Computed values

- BaCaZr2O6 in #123: DFT-PBEsol second-order elastic constant C33 335.5 GPa, second-order elastic constant C44 48.07 GPa